DFT results

Calculations on tetragonal Pd9WMg2 [#123] with HISS yield a density of states within about 0.4 eV of the Fermi energy of 0.334 states/eV per atom.
With HSE06, we obtain for the (11-20) surface plane of trigonal Pd3Mg2Sb [#164] (6.8 Å film) a work function φ of 4.4 eV.
With r²SCAN+rVV10, we obtain for the neutral N_{i} defect in triclinic ordered Zr0.5Ti0.5VSi4 [#1] (36-atom cell, from the pure elements) (remark: doubtful: it includes the strain energy of another functional's geometry) a ΔEf of 0.3 eV.
With BEEF-vdW, we obtain for the (11-20) surface plane of trigonal Zn2BeSeTe2 [#156] (8.2 Å film) (remark: doubtful: it includes the strain energy of another functional's geometry) a surface energy σ of 0.3 J/m^2.
With r²SCAN+D3(BJ)-ATM, we obtain for the Sb_{Ca} defect in cubic Al6Ca4O13 [#217] (1 in 8) a ΔE_sub of 6.7 eV.
With mBEEF, we obtain for monoclinic Cr2CaO6 [#12] (remark: doubtful: it includes the strain energy of another functional's geometry) a formation energy from the elements of -2.3 eV per atom.
With r2SCAN, we obtain for trigonal BiCs2F6 [#164] (remark: doubtful: the average over energy may be far from the value at the Fermi level itself, and can even change the other way) a density of states within about 0.4 eV of the Fermi energy of 0.305 states/eV per atom.
Calculations on the (0 0 1) surface plane of monoclinic HgKSe [#12] (21.7 Å film) with PBEsol yield a conduction band minimum below the vacuum level of 2.5 eV.
Calculations on the (10-10) surface of Ti6AuAs2 [P-62m] (6.1 Å film) with r²SCAN+D3(BJ)-ATM+SOC (remark: doubtful: it includes the strain energy of another functional's geometry) yield a surface energy σ of 2.2 J/m^2.
Calculations on a neutral Ga vacancy (site 3 of 6) in InGa6P5As2 [R3m] (42-atom cell) with r2SCAN yield an average outward relaxation of the first-neighbor shell around the defect of -0.578 Å and a max. displacement of host atoms of 2.151 Å.
Calculations on the (11-20) surface plane of trigonal CdPb2SeTe2 [#156] (6.6 Å film) with BLYP yield an ionization potential of 4.6 eV.
Calculations on a sheet of V2MnBr6 [C2/m] (2 layers) with rVV10 (remark: not the ground state) yield a magnetic moment of 1.2 Bohr magnetons per atom.
With HLE17, we obtain for the neutral Cu_{Al} defect (next to 11 Al, 2 Cu and 2 Ru) in orthorhombic Al8Cu2IrRu [#21] (36-atom cell) a density of states within about 0.4 eV of the Fermi energy of 0.372 states/eV per atom.
Calculations on the Y_{Sc} defect in orthorhombic RhScGe [#62] (1 in 8) with vdW-DF3-opt2 (remark: doubtful: it includes the strain energy of another functional's geometry) yield a ΔE_sub of 0.1 eV.
With r2SCAN, we obtain for the H_{F} defect (site 1 of 2) in tetragonal Cd4OF6 [#137] (1 in 24) a ΔE_sub of 4.2 eV.
Calculations on rhombohedral HgCaBr2 [#166] with HSE06 (remark: doubtful: it includes the strain energy of another functional's geometry) yield a formation energy from the elements of -1.7 eV per atom.
With r2SCAN, we obtain for a neutral B interstitial in Au5InGe [P4/mmm] (28-atom cell) a max. displacement of host atoms of 0.812 Å.
With r2SCAN, we obtain for the (1 0 0) surface plane of perovskite HfCaS3 (13.9 Å film) an ionization potential of 6.4 eV.
Calculations on the Nb_{Ga} defect in chalcopyrite GaAgSe2 (1 in 8) with r2SCAN yield a net spin magnetic moment per cell of 1.998 μB and a largest atomic spin magnetic moment of 1.300 μB.
With r2SCAN, we obtain for the Ga_{Zn} defect in rhombohedral ZnSiO3 [#160] (1 in 7) (remark: doubtful) a ΔE_sub of 0.1 eV.
With AM05, we obtain for the Zr_{Sc} defect in rhombohedral VSc3O6 [#148] (16.7% Zr) a net spin magnetic moment per cell of 5 μB and a largest atomic spin magnetic moment of 2.267 μB.
With HSEsol, we obtain for a slab cut parallel to the (10-11) plane of Bi3SnAu3 (about 14 Å thick (on the ordered crystal's own axes)) a computed bandgap of 0.0 eV.
With PBEsol, we obtain for AgAuSnS2Te [Cc] an effective mass of electrons of 0.48 mₑ.
With PBEsol, we obtain for monoclinic InAgMg2Se4 [#8] (remark: without LO-TO splitting) a highest Γ-point phonon frequency of 304 cm-1.